With PBEsol, we obtain for B-type Sc2O3 [C2/m] a smallest separation between any scandium atom and another atom of 2.027 Å.